formula; symmetry; case; lab value; theory; remark; conduction band minimum below the vacuum level [eV]
ordered Ga0.75Al0.25N(11-20) surface; P3m1, trigonal; t_film = 6.3 Å; -; AM05; -; 3.6
W3S4Se2; Cm; sheet, 2 layers; -; DFT-LDA; doubtful; 3.7
Mg6SiGe2; Immm; (100) surface, 9.1 Å film; -; GGA-PBE; -; 3.5
ordered GaAs0.4Sb0.6(100) surface; Imm2, orthorhombic; t_film = 8.4 Å; -; WC; -; 3.8
1T-platinum(IV) selenide; -; freestanding sheet, 1-layer slab; -; vdW-DF-C09; -; 4.5
WSSe; Cm; sheet, 3 layers; -; DFT-LDA; doubtful; 4.2
dibasic lead sulfate (Pb3SO6); P21/m, monoclinic; freestanding sheet, 1-layer slab; -; HSE06@PBE; -; 3.0
wurtzite magnesium monoxide(10-10) surface; P63mc, hexagonal; t_film = 5.7 Å; MgO (rocksalt, Fm-3m): electron affinity = 0.85 eV (300 K); GGA-PBEsol; -; 2.6
lonsdaleite (C); P63/mmc; (10-11) surface, 4.8 Å film, hydrogen-capped; -; WC; -; 0.8
orthorhombic palladium disulfide; -; freestanding sheet, 1-layer slab; -; DFT-LDA; -; 4.6
MoSeTe; P63mc; sheet, 2 layers; -; PBE+D3(BJ); doubtful; 3.4
wurtzite magnesium telluride(10-10) surface; -; t_film = 12.0 Å; -; HSE06@PBE; -; 3.1
ordered Ga0.5Al0.5N; -; (11-20) surface slab, thickness ≈ 8 Å, In substituted for the outermost Ga; -; GGA-PBE; -; 3.9
In2O3 (diindium trioxide); -; (0001) surface slab, thickness ≈ 10 Å, Y substituted for the outermost In; -; GGA-PBE; -; 1.9
GeO2 (germanium(IV) oxide); -; (001) surface slab, thickness: approx. 9 Å; -; GGA-PBEsol; -; 6.2
Mg2ZnO3(11-20) surface; P-3m1, trigonal; t_film = 6.0 Å; -; r²SCAN; -; 3.1
Al2AsSb; P3m1; (11-20) surface, 8.4 Å film; -; GGA-PBE; -; 3.8
cubic BaCl2; Fm-3m; (111) surface, 4.3 Å film; -; PBE0@PBE; -; 1.4
GeSiO4; P21/c; (001) surface, 9.4 Å film; -; GGA-PBEsol; -; 4.6
Pb3HgSeTe3(010) surface; Amm2, orthorhombic; t_film = 18.2 Å; -; GGA-PBE; -; 3.9
2H-tungsten(IV) telluride; -; freestanding sheet, 1-layer slab; -; GGA-PBEsol; -; 3.6
CuPt-ordered InAs0.5Sb0.5(11-20) surface; -; t_film = 8.9 Å; -; WC; -; 3.9
In2GaP3(100) surface; I-4m2, tetragonal; t_film = 8.1 Å; -; r²SCAN; -; 4.0
zinc-blende SiGe; F-43m; (110) surface, 17.8 Å film, hydrogen-capped; -; r2SCANh; -; 3.3